Q: What does r²SCAN give for ordered Ba0.5Sr0.5WO4 in I-4m2?
A: The average volume per atom is 18.1 Å³ per atom.

Q: What does optB88-vdW give for the ordered In0.5Ga0.5As0.5Sb0.5(11-20) surface in P3m1 (8.6 Å film) (remark: doubtful: it includes the strain energy of another functional's geometry)?
A: The specific surface energy is 0.50 J m⁻².

Q: What does PET-MAD-S 1.6 (machine-learned potential) give for FH4Na5 in C2/m?
A: The G_Hill is 23.43 GPa, the Hill-averaged Young's modulus is 53.38 GPa, the polycrystalline Poisson's ratio ν (Hill average) is 0.139, the aggregate compressional wave velocity VP is 5.679 km/s, the polycrystalline shear wave velocity is 3.677 km/s and the Debye temperature derived from elastic moduli is 508.0 K.

Q: What does LDA give for ordered Sc2CS0.5Se0.5 in Amm2?
A: The density of electronic states g(E) within roughly 0.4 eV on either side of the Fermi level is 0.118 states/eV per atom.